First-principles data

Compound, Case, Functional, Remark, Result
dissociative electron attachment to gas-phase SiClI yielding I⁻ and SiCl, -, B2GP-PLYP-D3(BJ)//ωB97X-D3(BJ), not checked against measurements, minimum energy thermochemically required for the reaction at 0 K 0.01 eV
zincblende SiGe, "point defect Cᵢ, an ordered alloy, charge -1, spin 1/2, about Cs symmetry, nucleus: Si with 1 C at 1.78 Å and 3 Ge at 2.37 to 2.51 Å, 2.79 Å from the atom with the most spin", HSE06, -, net unpaired spin inside the atomic Voronoi polyhedron 0.016 electrons; s contribution to the site's PAW-sphere spin magnetisation 0.005 electrons; p contribution to the site's PAW-sphere spin magnetisation -0.003 electrons; d-projected spin magnetization within the atom's PAW sphere 0.004 electrons
gas-phase insertion pathway from GeH₄ + GeH₂ to GeH₃GeH₃, -, ωB97X-D3(BJ), -, Hirshfeld partial charge on Ge at the reaction center of the product 0.18 e
flake-C13 adsorbed on Rh(111), "flake-C13: three fused rings of six bare carbon atoms, around one that they share", rev-vdW-DF2, -, sum of net atomic Bader charges over the adsorbate -1.51 e; work function change upon adsorption at one adsorbate per 1.57 nm² -0.01 eV; top harmonic vibrational frequency of the adsorbed species 1306 cm^-1
interstitial F in amorphous In-Ga-Zn-O with an In:Ga:Zn atomic ratio of 2:1:1, "site where it relaxes to a fluoride ion in charge state -1, F coordinated to two In atoms at 2.14 and 2.19 Å, EF at the CBM, relative to ½F₂", HSE06, a learned potential made the glass; not checked against measurements; one site in one model, energy of formation for charge state -1 -3.48 eV
the reaction CH3C(C)C(CH)CH3* + O* → CH3C(C)C(C)CH3* + OH* on Ru(0001), -, optB88-vdW//rev-vdW-DF2, the same calculation in rev-vdW-DF2 missed its lab check, activation energy Ea (reference: reactants adsorbed separately) 1.55 eV
a-InGaZnO₄ (cooling rate 3 K/ps), "Ga atom (neighbours O at 1.86, 1.86 and 1.87 Å; H at 1.54 Å; nearest metal Zn at 2.85 Å; 1.54 Å from the defect) at an O vacancy holding one H (charge -1; as H on metal; the missing O was bonded to 2 Ga and 1 Zn; nearest metals Ga at 1.6 Å, Zn at 1.7 Å, Ga at 2.1 Å, Ga at 3.1 Å and Zn at 3.5 Å)", r2SCAN, "not checked against measurements; a learned potential made the glass; it may ionize in a larger cell; metals trap two of the electrons, and in HSE06 such forms are almost never as stable as charge +1; without the cell's charged background, about 0.2 eV higher per unit of positive charge; with the core hole its sign may differ", "initial-state contribution to the Ga 1s binding energy shift from the average over Ga atoms in the defect-free film -0.06 eV; Ga 1s BE shift (initial state only, same atom, defective minus pristine) -0.22 eV"
amorphous InZnO_x (In/Zn = 2/1), "O atom (bonded to 3 In and 1 Zn; 2.84 Å from the defect) at an O vacancy holding two H (charge +2; as one H on metal and a hydroxyl; the missing O was bonded to 4 In; nearest metals In at 2.1 Å, In at 2.2 Å, In at 2.7 Å, In at 3.1 Å and In at 3.5 Å)", r2SCAN, "not checked against measurements; a learned potential made the glass; without the cell's charged background, about 0.2 eV higher per unit of positive charge; with the core hole its sign may differ", "initial-state contribution to the O 1s binding energy shift from the average over O atoms in the defect-free film 0.13 eV; O 1s BE shift (initial state only, same atom, defective minus pristine) 0.04 eV"
gas-phase dissociation i-C3F7I → CF3CFICF2 + F, parent molecule: heptafluoro-2-iodopropane, r²SCAN-D4//ωB97X-D3(BJ), not checked against measurements, D_0 4.97 eV
surface-hydroxylated m-HfO₂(1̄11) (2.3 OH_t and 2.3 OH_br per nm²), "C atom (bonded to H and 2 C; one of 2 alike) of intact adsorbed thiophene, θ = 0.76 nm⁻²", r²SCAN on r²SCAN+rVV10 geometries, -, "atoms-in-molecules (AIM) charge on C in the ground state 0.01 e; final-state Bader charge of C, including the core-hole charge -1.20 e; increase in the adsorbate's Bader electron population with the core hole (an overestimate of the charge transfer) 0.12; max–min spread in initial-state C 1s chemical shifts among like atoms 0.06 eV"
clean (0001)-oriented α-Al₂O₃ surface, "surface Al atom (bonded to 3 O, and to Cl of the adsorbate; 0.5 Å above the adsorbate-free surface's top heavy atom) beside reacted Si2Cl6 (split into Cl5Si2 (on Al and O) and Cl (on Al)), θ = 0.73 nm⁻²", r²SCAN+rVV10, other products may be lower, smallest bonded Al–O distance 1.70 Å; longest Al-O bond distance 1.85 Å; surface–adsorbate Al–Cl bond length 2.17 Å
free pair of neutral argon and bismuth atoms, "zero of energy at infinitely separated atoms, lowest electronic state obtained", scalar-relativistic CCSD(T), not checked against measurements, potential energy of interaction with the atoms 0.4 Å apart 4069.1 eV; potential energy of interaction with the atoms 0.45 Å apart 2900.0 eV; potential energy of interaction with the atoms 0.5 Å apart 2126.0 eV; potential energy of interaction with the atoms 0.6 Å apart 1224.2 eV; potential energy of interaction with the atoms 0.7 Å apart 732.0 eV; potential energy of interaction with the atoms 0.8 Å apart 452.0 eV